Relaxed structures from a DFT study of an N vacancy near the interface of HfO2 on GaN(0001)

They can include metastable forms and reference structures, such as a clean host or a free molecule. Learned potentials proposed many of the starting structures, and made any amorphous part.

A reaction's end (Ga75H5Hf36N74O73, charge +2), relaxed in HSE06:
263
Lattice="11.4785 0 0 -0.4415 11.47 0 0.3635 -0.1144 23.3649" pbc="T T T"
N 8.9 2.592 0.044
N 6.712 0.428 0.092
N 0.566 1.62 0.134
N 5.763 3.416 0.058
N 2.546 4.011 0.125
N 10.934 4.729 0.124
N 4.853 6.413 0.149
N 10.253 7.872 0.096
N 0.981 10.267 0.132
N 1.829 7.043 0.222
N 6.998 8.64 0.226
N 4.149 9.353 0.219
N 3.638 1.005 0.325
N 7.984 5.65 0.279
N 9.316 10.937 0.324
Ga 4.354 4.588 0.735
Ga 0.537 8.448 0.737
Ga 8.82 9.081 0.722
Ga 8.469 0.847 0.811
Ga 5.373 1.648 0.842
Ga 10.682 2.919 0.779
Ga 7.536 3.799 0.774
Ga 1.216 5.269 0.824
Ga 9.806 6.113 0.826
Ga 2.782 10.616 0.764
Ga 2.224 2.225 0.899
Ga 5.83 10.092 0.858
Ga 6.621 6.863 0.973
Ga 3.539 7.633 0.956
Ga -0.353 11.415 0.966
N 4.408 4.579 2.73
N 0.479 8.4 2.731
N 8.85 9.139 2.723
N 8.435 0.764 2.765
N 5.344 1.547 2.783
N 2.236 2.263 2.83
N 10.637 3.005 2.768
N 7.54 3.815 2.752
N 1.314 5.317 2.783
N 9.74 6.099 2.782
N 5.795 9.978 2.805
N 2.706 10.679 2.754
N 6.631 6.858 2.869
N 3.546 7.628 2.866
N 11.071 11.432 2.865
Ga 6.672 0.28 3.429
Ga 3.58 0.988 3.409
Ga 8.865 2.538 3.41
Ga 5.762 3.335 3.394
Ga 2.66 4.062 3.411
Ga 11.04 4.797 3.415
Ga 7.983 5.583 3.438
Ga 4.857 6.331 3.448
Ga 1.755 7.105 3.414
Ga 10.181 7.894 3.376
Ga 7.1 8.67 3.422
Ga 4.026 9.432 3.417
Ga 0.95 10.159 3.409
Ga 9.281 10.913 3.406
Ga 0.465 1.757 3.455
N 10.151 7.877 5.343
N 6.652 0.234 5.375
N 3.56 0.985 5.369
N 0.452 1.761 5.402
N 8.847 2.522 5.379
N 5.753 3.304 5.354
N 2.656 4.06 5.381
N 11.042 4.811 5.391
N 7.959 5.581 5.394
N 4.864 6.339 5.393
N 1.759 7.105 5.391
N 7.08 8.641 5.385
N 4.001 9.401 5.369
N 0.91 10.169 5.362
N 9.28 10.918 5.364
Ga 8.415 0.726 6.007
Ga 5.33 1.51 5.981
Ga 2.23 2.26 5.988
Ga 10.604 3.03 6.025
Ga 7.516 3.793 6.007
Ga 4.427 4.559 6.006
Ga 1.326 5.317 6.012
Ga 9.723 6.102 6.002
Ga 6.627 6.861 6.022
Ga 3.544 7.623 5.985
Ga 0.42 8.399 5.966
Ga 8.842 9.145 6.023
Ga 5.756 9.917 6.007
Ga 2.675 10.664 5.993
Ga 11.045 11.434 5.985
N 11.475 -0.029 7.943
N 5.336 1.489 7.927
N 2.228 2.252 7.947
N 0.377 8.409 7.915
N 2.662 10.635 7.946
N 8.41 0.697 7.964
N 10.601 3.029 8.004
N 7.507 3.778 7.97
N 4.419 4.55 7.958
N 1.319 5.323 8.046
N 9.704 6.094 7.975
N 6.598 6.852 7.996
N 3.522 7.601 7.96
N 8.833 9.14 7.992
N 5.729 9.894 7.963
Ga 1.726 7.172 8.447
Ga 3.575 0.956 8.517
Ga 6.636 0.195 8.585
Ga 0.467 1.731 8.575
Ga 8.817 2.477 8.572
Ga 5.727 3.267 8.587
Ga 2.688 4.017 8.582
Ga 10.994 4.824 8.606
Ga 7.934 5.572 8.583
Ga 4.824 6.319 8.625
Ga 10.129 7.863 8.643
Ga 7.062 8.652 8.62
Ga 3.983 9.368 8.62
Ga 0.878 10.18 8.551
Ga 9.298 10.914 8.643
H 1.52 7.534 10.089
N 3.618 0.909 10.43
N 6.645 0.159 10.533
N 0.493 1.736 10.543
N 8.805 2.439 10.542
N 5.707 3.251 10.534
N 7.911 5.549 10.538
N 0.88 10.197 10.499
N 2.715 3.956 10.572
N 10.969 4.818 10.649
N 4.789 6.278 10.604
N 10.138 7.819 10.642
N 7.06 8.657 10.569
N 3.95 9.295 10.597
N 9.329 10.908 10.621
Ga 1.293 5.039 11.049
Ga 2.325 2.129 11.081
Ga 10.574 2.954 11.051
Ga 7.471 3.739 11.057
Ga 6.601 6.87 11.082
Ga 2.668 10.651 11.108
Ga 8.378 0.634 11.191
Ga 5.345 1.449 11.15
Ga 0.328 8.529 11.174
Ga 11.522 -0.023 11.287
Ga 8.799 9.143 11.342
Ga 5.725 9.908 11.288
Ga 4.453 4.486 11.37
Ga 9.58 6.084 11.372
Ga 3.616 7.558 11.39
O 1.962 6.442 11.939
O 2.515 2.037 12.911
O 10.57 2.778 12.901
O 7.502 3.642 12.919
O 6.432 6.936 12.917
H 8.841 9.184 12.899
O 2.619 10.882 12.912
O 5.392 1.307 12.952
O 0.669 8.677 12.991
O 0.384 0.067 13.138
O 8.33 0.615 13.12
O 4.692 4.45 13.225
O 9.029 6.104 13.17
O 3.528 7.921 13.218
O 5.748 9.952 13.15
Hf 0.754 2.014 13.945
Hf 8.83 2.463 13.926
Hf 1.649 7.107 13.883
Hf 3.937 0.872 14.117
Hf 6.833 5.274 14.052
Hf 5.276 8.126 14.24
Hf 1.251 10.235 14.341
O 0.076 6.006 14.529
O 1.515 3.715 14.632
Hf 6.991 11.054 14.683
O 5.21 6.242 14.884
O 8.913 4.146 15.05
O 6.976 8.985 14.984
Hf 9.611 6.192 15.085
Hf 4.069 4.516 15.21
O 1.85 1.004 15.285
O 10.458 1.847 15.346
O 2.622 6.015 15.319
O 3.035 10.622 15.292
O 5.684 0.332 15.545
O 1.511 8.358 15.453
O 7.827 1.704 15.582
O 4.143 2.393 15.611
O 6.074 4.086 15.701
O 7.66 6.359 15.712
O -0.097 10.198 15.818
O 8.62 10.682 15.942
O 4.318 8.457 16.13
Hf 0.865 4.826 16.153
O 9.81 7.903 16.3
Hf 10.75 0.186 16.669
Hf 6.106 2.146 16.74
Hf 7.881 8.744 16.724
O 10.219 5.163 16.799
Hf 9.448 3.136 16.9
Hf 4.28 10.402 16.873
O 2.649 4.122 16.974
Hf 2.98 7.191 17.006
Hf 2.556 1.983 17.095
O 4.569 5.62 17.148
Hf 0.101 8.629 17.194
O 6.329 10.105 17.15
O 0.155 3.337 17.29
O 0.876 6.536 17.331
Hf 6.682 5.462 17.422
O 7.578 3.506 17.569
O 0.939 0.997 17.748
O 3.593 0.419 17.849
O 2.102 8.897 17.911
O 9.852 1.471 18.032
O 6.773 7.478 17.969
O 4.449 2.72 18.213
O 10.619 10.195 18.168
O 6.199 0.85 18.331
O 8.536 5.961 18.658
O 8.244 9.46 18.703
Hf 3.753 4.603 18.796
Hf 10.489 5.778 18.761
O 4.499 9.836 18.878
O 3.116 6.632 18.978
Hf 11.579 2.276 19.14
O 10.865 7.72 19.099
O 5.814 4.87 19.225
Hf 6.466 10.508 19.18
O 2.049 3.144 19.285
O 10.205 3.842 19.406
Hf 4.447 1.031 19.697
Hf 7.834 7.549 19.798
Hf 2.93 8.894 19.762
Hf 9.728 10.438 19.943
O 11.468 0.562 20.304
O 8.455 0.128 20.42
O 6.481 8.92 20.525
O 2.502 10.667 20.5
O 5.65 2.436 20.719
O 5.853 0.013 20.775
O 10.06 5.947 20.942
O 1.507 7.914 20.949
O 9.145 8.638 20.919
O 3.892 4.643 20.953
O 1.325 5.227 21.005
O 2.91 1.551 21.141
Hf 6.144 4.358 21.143
O 4.092 7.838 21.07
O 11.61 2.871 21.216
O 7.994 3.453 21.195
O 6.872 6.41 21.22
O 11.224 9.846 21.239
Hf 10.967 7.805 21.298
Hf 7.223 1.317 21.512
Hf 2.079 3.392 21.466
Hf 1.481 -0.064 21.604
Hf 10.007 3.995 21.556
Hf 2.731 6.427 21.586
Hf 5.774 8.026 22.143
H 3.969 0.995 22.676
H 8.221 5.764 22.656
H 9.763 10.849 22.678

A reaction's end (Ga75H5Hf36N74O73, charge +2), relaxed in HSE06:
263
Lattice="11.4785 0 0 -0.4415 11.47 0 0.3635 -0.1144 23.3649" pbc="T T T"
N 8.897 2.544 0.025
N 6.722 0.392 0.097
N 0.566 1.564 0.119
N 5.775 3.361 0.053
N 2.554 3.965 0.121
N 10.941 4.697 0.111
N 4.879 6.365 0.134
N 10.262 7.848 0.092
N 0.989 10.234 0.128
N 1.843 7.012 0.191
N 7.005 8.604 0.234
N 4.163 9.315 0.227
N 3.647 0.957 0.314
N 7.995 5.616 0.27
N 9.325 10.899 0.331
Ga 10.685 2.873 0.748
Ga 4.366 4.545 0.717
Ga 0.552 8.417 0.721
Ga 8.828 9.049 0.724
Ga 8.476 0.805 0.812
Ga 5.377 1.597 0.844
Ga 7.547 3.758 0.757
Ga 1.23 5.239 0.793
Ga 9.819 6.09 0.811
Ga 2.787 10.572 0.758
Ga 2.231 2.175 0.873
Ga 3.555 7.585 0.933
Ga 5.84 10.061 0.853
Ga 6.629 6.827 0.971
Ga -0.344 11.362 0.976
N 10.651 2.952 2.737
N 7.561 3.771 2.731
N 4.433 4.539 2.718
N 1.327 5.274 2.747
N 0.494 8.364 2.71
N 8.874 9.103 2.721
N 2.715 10.637 2.749
N 8.45 0.719 2.767
N 5.354 1.5 2.781
N 2.246 2.206 2.801
N 9.758 6.07 2.759
N 5.811 9.944 2.799
N 6.646 6.82 2.876
N 3.566 7.584 2.854
N -0.39 11.383 2.872
Ga 6.689 0.241 3.431
Ga 3.589 0.942 3.406
Ga 0.48 1.712 3.445
Ga 8.884 2.494 3.398
Ga 5.788 3.286 3.367
Ga 2.67 4.007 3.353
Ga 11.048 4.749 3.372
Ga 8.012 5.535 3.405
Ga 4.871 6.291 3.44
Ga 1.761 7.063 3.376
Ga 10.207 7.859 3.377
Ga 7.124 8.646 3.399
Ga 4.041 9.399 3.395
Ga 0.966 10.109 3.421
Ga 9.3 10.875 3.415
N 5.79 3.247 5.326
N 2.675 3.99 5.304
N 11.041 4.756 5.33
N 1.761 7.052 5.332
N 10.187 7.842 5.347
N 4.019 9.379 5.35
N 6.673 0.194 5.378
N 3.578 0.943 5.366
N 0.471 1.709 5.392
N 8.862 2.477 5.364
N 8 5.528 5.356
N 4.887 6.303 5.435
N 7.119 8.632 5.36
N 0.932 10.108 5.378
N 9.308 10.883 5.372
Ga 4.427 4.455 5.912
Ga 1.337 5.248 5.929
Ga 6.724 6.846 5.916
Ga 3.498 7.622 5.916
Ga 8.438 0.688 6.011
Ga 5.348 1.463 5.981
Ga 2.242 2.216 5.979
Ga 10.622 2.984 6.005
Ga 7.542 3.75 5.996
Ga 9.761 6.062 5.983
Ga 0.461 8.331 6.016
Ga 8.884 9.113 6.032
Ga 5.774 9.88 6.002
Ga 2.688 10.631 6.007
Ga 11.077 11.383 6.002
N 1.32 5.184 7.849
N 5.352 1.465 7.93
N 2.254 2.213 7.937
N 4.437 4.498 7.894
N 6.689 6.846 7.915
N 3.521 7.58 7.905
N 8.431 0.664 7.969
N 10.609 2.97 7.973
N 7.521 3.751 7.962
N 9.728 6.069 7.95
Ga 4.901 6.316 7.983
N 0.467 8.307 7.974
N 8.878 9.103 8.001
N 5.747 9.859 7.96
N 2.68 10.601 7.965
N 11.079 11.381 7.964
Ga 3.586 0.93 8.527
Ga 11.019 4.775 8.547
Ga 6.655 0.17 8.582
Ga 0.487 1.693 8.57
Ga 8.841 2.449 8.577
Ga 5.744 3.244 8.59
Ga 2.685 3.994 8.557
Ga 7.975 5.541 8.571
Ga 1.767 6.973 8.613
Ga 7.099 8.639 8.614
Ga 3.994 9.33 8.62
Ga 0.908 10.091 8.601
Ga 9.33 10.884 8.65
Ga 10.192 7.825 8.67
H 4.325 6.192 9.966
N 3.599 0.958 10.443
N 6.663 0.166 10.529
N 0.503 1.729 10.537
N 8.842 2.465 10.548
N 5.694 3.267 10.542
N 7.895 5.56 10.52
N 2.675 4.074 10.569
N 11.017 4.859 10.57
Ga 1.374 5.546 10.608
N 7.053 8.64 10.559
N 3.95 9.337 10.603
N 0.896 10.112 10.565
N 9.343 10.902 10.626
N 10.155 7.829 10.668
N 4.702 6.301 10.903
Ga 10.645 3.031 11.037
Ga 7.478 3.745 11.046
Ga 5.349 1.448 11.144
Ga 2.303 2.234 11.065
Ga 6.608 6.871 11.118
Ga 2.658 10.702 11.126
Ga 8.408 0.655 11.177
Ga 11.542 -0.027 11.293
Ga 9.618 6.063 11.325
Ga 8.806 9.135 11.339
Ga 5.74 9.915 11.282
Ga 0.314 8.49 11.384
Ga 4.396 4.412 11.464
Ga 3.494 7.703 11.481
O 1.636 7 11.847
O 5.419 1.292 12.949
O 2.539 2.088 12.9
O 10.598 2.85 12.899
O 7.487 3.656 12.907
H 8.784 9.206 12.897
O 2.614 10.901 12.936
O 6.434 6.92 12.952
O 0.388 0.148 13.146
O 8.347 0.645 13.106
O 9.091 6.13 13.127
O 5.744 9.935 13.14
O 0.488 8.806 13.219
O 4.683 4.386 13.295
O 3.475 7.933 13.318
Hf 0.783 2.087 13.927
Hf 8.849 2.499 13.899
Hf 1.574 7.22 13.98
Hf 3.951 0.898 14.114
Hf 6.768 5.231 14.086
Hf 5.272 8.122 14.278
Hf 1.222 10.355 14.41
O 0.062 6.017 14.563
Hf 6.99 11.083 14.648
O 1.607 3.724 14.72
O 5.141 6.24 14.882
O 8.855 4.186 15.027
O 6.947 9.021 15.009
Hf 9.565 6.231 15.052
O 1.838 1.009 15.261
O 10.465 1.914 15.345
Hf 3.998 4.534 15.266
O 3.055 10.668 15.319
O 2.573 6.064 15.369
O 5.709 0.353 15.547
O 7.833 1.753 15.565
O 4.131 2.392 15.633
O 1.503 8.406 15.561
O 6.026 4.106 15.746
O 7.613 6.374 15.697
O -0.136 10.232 15.861
O 8.592 10.727 15.931
Hf 0.835 4.868 16.179
O 4.308 8.481 16.178
O 9.784 7.937 16.294
Hf 10.713 0.236 16.672
Hf 6.111 2.165 16.748
Hf 7.87 8.787 16.741
O 10.164 5.205 16.777
Hf 9.42 3.174 16.874
Hf 4.301 10.443 16.896
O 2.627 4.145 17.021
Hf 2.567 1.998 17.108
Hf 2.953 7.233 17.056
O 4.545 5.66 17.174
Hf 0.054 8.665 17.235
O 6.329 10.118 17.196
O 11.57 3.426 17.347
Hf 6.679 5.487 17.446
O 0.829 6.539 17.401
O 7.563 3.521 17.577
O 0.906 1.063 17.708
O 3.568 0.429 17.879
O 9.824 1.517 18.031
O 6.794 7.499 17.982
O 2.046 8.906 17.987
O 4.444 2.735 18.221
O 10.598 10.249 18.186
O 6.171 0.851 18.327
O 8.519 5.943 18.663
O 8.249 9.485 18.726
Hf 3.747 4.616 18.807
Hf 10.488 5.778 18.751
O 4.489 9.863 18.901
O 3.095 6.637 19.029
Hf 11.558 2.306 19.146
O 10.751 7.746 19.103
O 5.802 4.885 19.237
Hf 6.464 10.521 19.215
O 2.041 3.128 19.289
O 10.194 3.87 19.457
Hf 4.445 1.049 19.715
Hf 7.887 7.563 19.799
Hf 2.923 8.95 19.802
Hf 9.717 10.473 19.967
O 11.476 0.581 20.293
O 8.45 0.164 20.433
O 6.488 8.914 20.524
O 2.514 10.711 20.542
O 5.66 2.459 20.712
O 5.855 0.039 20.796
O 1.472 7.935 20.931
O 3.871 4.657 20.959
O 1.287 5.227 20.978
O 10.028 5.982 20.95
O 9.126 8.69 20.972
Hf 6.145 4.379 21.149
O 4.08 7.867 21.093
O 2.918 1.576 21.163
O 11.607 2.867 21.23
O 7.991 3.483 21.214
O 6.893 6.416 21.207
Hf 10.941 7.831 21.305
O 11.219 9.876 21.253
Hf 7.226 1.351 21.541
Hf 2.073 3.399 21.46
Hf 2.701 6.438 21.52
Hf 1.465 -0.03 21.627
Hf 10.01 4.02 21.561
Hf 5.789 8.003 22.13
H 3.993 0.943 22.665
H 8.224 5.741 22.65
H 9.781 10.802 22.687
